{"formula": "NiRhTe4 (nickel rhodium telluride)", "sg": "C2/m", "xc": "r2SCAN+rVV10", "average Bader volume per Ni atom [Å3]": 12.7, "average Bader volume per Rh atom [Å3]": 17.7, "average Bader volume per Te atom [Å3]": 27.6}
{"formula": "Na9Co2O7 (sodium cobalt oxide)", "sg": "Pca2_1", "xc": "HSE", "maximum absolute site-projected moment within Co spheres [Bohr magnetons]": 2.86, "maximum absolute site-projected moment within O spheres [Bohr magnetons]": 0.21}
{"formula": "intermetallic Ba6Cu2Sn7", "sg": "C2/m", "xc": "r²SCAN", "electron occupation of the 5p subshell per tin atom": 3.5, "occupied Sn 5p band center relative to the Fermi level [eV]": -1.50}
{"formula": "Co2RhSe6 (cobalt rhodium selenide)", "sg": "C2/m", "xc": "r²SCAN", "absorption cross section per unit volume of a small sphere in water from 400 to 700 nm [μm²/μm³]": 11, "absorption cross section per unit volume of a small sphere in water from 700 to 1350 nm [μm²/μm³]": 3.1}
{"formula": "Li4MnPu3Se8", "sg": "R-3m", "xc": "r²SCAN", "average volume per atom [Å³/atom]": 23}
{"formula": "Rb3Mg2MnCl9 (rubidium magnesium manganese chloride)", "sg": "P-3m1", "xc": "r2SCAN+U+rVV10", "Curie–Weiss temperature [K]": -8.9}
{"formula": "intermetallic Gd4Ni2Zn3", "sg": "P2/m", "xc": "r²SCAN", "average Bader volume per Gd atom [Å3]": 19.5, "average Bader volume per Ni atom [Å3]": 18.5, "average Bader volume per Zn atom [Å3]": 24.3}
{"formula": "CoHPO3·H2O", "sg": "Pca21", "xc": "r2SCAN+U+rVV10", "Néel temperature [K]": 6.0, "mean-field ordering temperature [K]": 24, "Curie–Weiss temperature [K]": 13, "energy span of the magnon dispersion [meV]": 7.5, "max. magnon speed [km s⁻¹]": 0.67, "lowest magnon velocity [km s⁻¹]": 0.12}
{"formula": "Na2FeAlO4 (sodium iron aluminum oxide)", "sg": "P2/m", "xc": "r2SCAN+U", "effective electron mass in the b direction [m0]": 0.80}
{"formula": "intermetallic Sc4RuIr2Sn", "sg": "R-3m", "xc": "r²SCAN", "11 component of the elastic stiffness tensor in Voigt notation [GPa]": 225, "12 component of the elastic stiffness tensor in Voigt notation [GPa]": 115, "13 component of the elastic stiffness tensor in Voigt notation [GPa]": 90.3, "33 component of the elastic stiffness tensor in Voigt notation [GPa]": 213, "44 component of the elastic stiffness tensor in Voigt notation [GPa]": 60.4, "14 component of the elastic stiffness tensor in Voigt notation [GPa]": -18.6}
{"formula": "Hf2PTe", "sg": "P6_3/mmc", "xc": "r²SCAN", "11 component of the elastic stiffness tensor in Voigt notation [GPa]": 176, "12 component of the elastic stiffness tensor in Voigt notation [GPa]": 74.4, "13 component of the elastic stiffness tensor in Voigt notation [GPa]": 81.1, "33 component of the elastic stiffness tensor in Voigt notation [GPa]": 194, "44 component of the elastic stiffness tensor in Voigt notation [GPa]": 84.7}
{"formula": "edgarbaileyite (Hg6Si2O7)", "xc": "r²SCAN", "calculated minimum direct band gap with spin-orbit coupling [eV]": 2.13}